DFT results

1. Zr2SiN (space group P6_3/mmc, no. 194), neutral vacant nitrogen site (Va(N)): r²SCAN change in net magnetic moment per vacancy 0.00 μB
2. Tl2Mn3F8 (space group C2/m): r2SCAN+U+rVV10 ΔHf -2.58 eV/atom
3. Au3Al(NO2)4(NO3)16 (space group P-1, no. 2), (10-2) slab: r2SCAN+rVV10 surface energy γ 0.18 J/m^2
4. CaHf2Ir3 (space group P-3m1, no. 164): r²SCAN surface energy weighted by Wulff facet area fractions 1.40 J/m^2, Wulff area fraction of the main facet family 27.2 %, Wulff shape flatness 1.26, elongation ratio of the Wulff shape 1, particle sphericity from the Wulff construction 0.93, energy of formation for a particle 5 nanometres in size -0.573 eV/atom
5. Nb3VC4 (space group Cmmm): r²SCAN ΔHf -0.57 eV/atom
6. In2V2O7 (space group C2/m, no. 12): r2SCAN+rVV10 site magnetic moment (max.) 0.76 μB, saturation magnetization 0.00 T, min(E_non-FM) − EFM -1 meV per magnetic atom
7. Ca5Ge2N6 (space group C2/c, no. 15): HSE06 calculated Eg^dir 3.36 eV, bandgap calculated with spin–orbit coupling (SOC) 3.19 eV, ρ_calc 3.64 g/cm3, formation energy ΔEcp relative to the most competing phases 14 meV per atom
8. Ni5Pd7 (space group C2/m, no. 12), (001) slab: r²SCAN (remark: on the second side of (001), O next to Ni and Pd, H to Pd) energy barrier for H2O dissociation from the molecularly adsorbed state (r²SCAN) 0.84 eV, Ea(H2O(g) dissociative adsorption, r2SCAN) 0.30 eV, transition-state (TS) energy for H2O splitting at the r2SCAN level 0.305 eV